Computed values

TiCuGaAl (Pmmm, No. 47)
functional: DFT-r2SCAN
mean interband ε2 from 800 to 2500 nm: 21

Hf3ZrCo (Cmmm, No. 65)
functional: DFT-r2SCAN
mean interband ε2 from 800 to 2500 nm: 41

Y10Ge3Sb3 (P-62m)
functional: DFT-r2SCAN
mean interband ε2 from 800 to 2500 nm: 18

NaCl-type DyS
functional: DFT-r2SCAN
mean interband ε2 from 800 to 2500 nm: 1.8

CuAu6Ga2 (C2/m, No. 12)
functional: DFT-r2SCAN
mean interband ε2 from 800 to 2500 nm: 39

Ba3Pt3Zn (Cmcm, No. 63)
functional: DFT-r2SCAN
mean interband ε2 from 800 to 2500 nm: 27

PdP4 (P21/c)
functional: DFT-r2SCAN
mean interband ε2 from 800 to 2500 nm: 19

ZrSnSb (Fddd, No. 70)
functional: DFT-r2SCAN
mean interband ε2 from 800 to 2500 nm: 32

SrAu5 (R32, No. 155)
functional: DFT-r2SCAN
mean interband ε2 from 800 to 2500 nm: 39

DyMn12 (I-4m2)
functional: DFT-r2SCAN
mean interband ε2 from 800 to 2500 nm: 34

LaHf2CuP4 (Cmcm, No. 63)
functional: DFT-r2SCAN
mean interband ε2 from 800 to 2500 nm: 12

Cu3SbS2 (C2/m)
functional: DFT-r2SCAN
mean interband ε2 from 800 to 2500 nm: 18

BiPtSe (P3m1, No. 156)
functional: DFT-r2SCAN
mean interband ε2 from 800 to 2500 nm: 25

SrRh4Sn6 (I-42m, No. 121)
functional: DFT-r2SCAN
mean interband ε2 from 800 to 2500 nm: 15

Ti3Cr2Si3 (P63/mcm)
functional: DFT-r2SCAN
mean interband ε2 from 800 to 2500 nm: 33

Sc2AuSi (Amm2, No. 38)
functional: DFT-r2SCAN
mean interband ε2 from 800 to 2500 nm: 26

Ta2VCr3 (R-3m, No. 166)
functional: DFT-r2SCAN
mean interband ε2 from 800 to 2500 nm: 26

Hf3Zr2Sb2 (C2/m)
functional: DFT-r2SCAN
mean interband ε2 from 800 to 2500 nm: 31

rhombohedral CuTi2S4
functional: DFT-r2SCAN
mean interband ε2 from 800 to 2500 nm: 12

Y2C2Te (C2/c, No. 15)
functional: DFT-r2SCAN
mean interband ε2 from 800 to 2500 nm: 22

ScNb6Sn5 (R-3m, No. 166)
functional: DFT-r2SCAN
mean interband ε2 from 800 to 2500 nm: 42

Ti2C (P-3m1, No. 164)
functional: DFT-r2SCAN
mean interband ε2 from 800 to 2500 nm: 24

Ti3TaIr2 (P4/mmm)
functional: DFT-r2SCAN
mean interband ε2 from 800 to 2500 nm: 45

Zr2PtZn16 (R3m, No. 160)
functional: DFT-r2SCAN
mean interband ε2 from 800 to 2500 nm: 42